Calculated properties

Calculations on a (101)-cut slab of intermetallic RhAu4 (~10 Å thick ({531} of the parent cubic lattice), outermost Au replaced by Pt) with DFT-PBEsol yield a mean nearest-neighbour distance of 2.689 Å, a distance between the outermost atomic planes of 8.877 Å and a substituent–host NN distance in the slab of 2.604 Å.

Calculations on intermetallic TaNbMoCr (F-43m) with DFT-PBEsol yield a mean atomic volume of 15 Å3/atom.

Calculations on the (110) surface of intermetallic MgAg2Cu (Fm-3m) (t_film = 11.1 Å) with DFT-PBEsol yield a WF of 4.3 eV.

With Stillinger-Weber (force field), we obtain for Cd2Hg2SSe3 (P3m1) a bulk modulus B of 56 GPa.

Calculations on the (110) surface of intermetallic AuAl (I4/mcm) (t_film = 12.3 Å) with DFT-r2SCAN yield a surface energy per unit area of 0.8 J m-2.

Calculations on Hf4Ti2Si3Ge (Cm) with DFT-PBEsol yield a mean atomic volume of 17 Å3/atom.

Calculations on Sn_Al (site 1 of 3) in intermetallic AgAl5 (P4/mmm) (1 of 20 replaced) with r2SCAN+SOC (remark: doubtful) yield an average DOS within approximately ±0.4 eV of the Fermi level of 0.329 states/eV per atom.

Calculations on the (001) surface of strontium yttrium silver selenide (SrYAgSe3) (P2_1/m) (t_film = 8.9 Å) with SevenNet-l3i5 (machine-learned potential) yield a surface energy per unit area of 0.4 J m-2.

Calculations on the (001) surface of Ti3Al (Pmmn) (10.1 Å film) with DFT (LDA) yield an average DOS within approximately ±0.2 eV of the Fermi level of 1.213 states/eV per atom.

With GAM, we obtain for an isolated sheet of PtOF2 (Pca2_1) (layer number N = 1) a computed electronic band gap of 0.7 eV.

With mBEEF, we obtain for Hf2TeSe (Pc) a ΔHf of -0.9 eV/atom.

Calculations on a (001)-cut slab of rubidium silver sulfide (RbAgS3) (ca. 10 Å thick, in the ordered crystal's own setting, outermost S sites occupied by O) with DFT-HSE06 yield a computed electronic band gap of 2.0 eV.

Calculations on Hf_Sr in strontium dialuminate (C2/c) (1 of 4 replaced) with AM05 (remark: doubtful: the moment doesn't fit the electron count, so bands are partly filled on this k-mesh) yield a net spin magnetization integrated over the cell of 0.889 Bohr magnetons and a maximum spin magnetic moment on a single atom of 0.604 Bohr magnetons.

Calculations on intermetallic Ba3LaAg4 (P4/mmm) with DFT-r2SCAN yield a unit-cell edge length a of 3.999 Å and a unit cell dimension c of 16.17 Å.

Calculations on AlB7Sb8 (Imm2) with DFT-HSE06 yield a mean atomic volume of 20 Å3/atom.

With MACE-MPA-0 (machine-learned potential), we obtain for S substituting for O (site 1 of 4) in Hf3SnO8 (P2) (1 in 16) a substitution energy of 4.9 eV.

With DFT-HSE06, we obtain for intermetallic Ba4Au3 (P-1) (remark: doubtful: it includes the strain energy of another functional's geometry) a ΔHf of -0.6 eV/atom.

Calculations on Zr_Hf in intermetallic SrHfPt (P4/nmm) (1 of 8 replaced) with DFT-r2SCAN yield an average DOS within approximately ±0.4 eV of the Fermi level of 0.868 states/eV per atom.

With DFT (LDA), we obtain for TaRu3B (Pm-3m) an average DOS within approximately ±0.4 eV of the Fermi level of 0.316 states/eV per atom.

With DFT-PBEsol, we obtain for the (11-20) surface of Pb5STe4 (R-3m) (6.7 Å film) a surface energy per unit area of 0.5 J m-2.

With DFT-r2SCAN, we obtain for intermetallic MgIrPtZn (F-43m) an average DOS within approximately ±0.4 eV of the Fermi level of 0.275 states/eV per atom.

With rVV10, we obtain for Re substituting for Zr in 1T-ZrTe2 (P-3m1) (1 in 9) a unit-cell edge length a of 3.956 Å, a unit cell dimension c of 6.783 Å, an avg. dopant–NN distance (6 neighbors) of 2.826 Å and a change in average atomic volume of -2.240 %.

With DFT-PBEsol, we obtain for Pd_Co in intermetallic TiCo (Pm-3m) (1 of 16 replaced) (remark: doubtful) a net spin magnetization integrated over the cell of 10.43 Bohr magnetons.

Calculations on Tc_Re in lithium barium rhenium nitride (LiBa2ReN4) (P2_1/m) (1 of 4 replaced) with r2SCAN+D3(BJ) yield a substitution energy of 0.9 eV.

With DFT-PBEsol, we obtain for alpha-rubidium telluride (Pnma) a mean atomic volume of 45 Å3/atom.

With SevenNet-l3i5+D3(BJ) (machine-learned potential), we obtain for neutral Cl_Br in Cs2BrClF2 (I4mm) (30-site supercell, all Δμ = 0 relative to the elemental phases) a formation energy E_f of 0.3 eV.

Calculations on Li3CdTi4Al4Ga4 (Fmm2) with DFT-HSE06 yield a mean atomic volume of 16 Å3/atom.

Calculations on an isolated sheet of titanium zirconium molybdenum selenide (Ti2ZrMoSe8) (C2/m) (layer number N = 1) with DFT-HSE06 (remark: doubtful: it includes the strain energy of another functional's geometry) yield a ΔHf of -1.1 eV/atom.

With DFT-PBEsol, we obtain for neutral Cu_Ag (site 1 of 3) in intermetallic Au6Ag5Cu (Immm) (36-site supercell, all Δμ = 0 relative to the elemental phases) a formation energy E_f of 0.2 eV.

Calculations on a neutral Pb vacancy (9-fold site) in Sr5Pb3F (Fmmm) (36-atom cell) with r2SCAN+SOC yield an average DOS within approximately ±0.4 eV of the Fermi level of 0.411 states/eV per atom.

With DFT (LDA), we obtain for Al4InAs2Sb3 (Cm) (remark: doubtful: it includes the strain energy of another functional's geometry) an energy of mixing ΔE_mix (reference states: In5As2Sb3 and Al5As2Sb3, both in space group Cm) of 5.993 meV per atom.

With DFT (LDA), we obtain for I substituting for Se in MgCu2SnSe4 (P-42m) (1 in 16) (remark: doubtful: the average over energy may be far from the value at the Fermi level itself, and can even change the other way) an average DOS within approximately ±0.4 eV of the Fermi level of 0.154 states/eV per atom.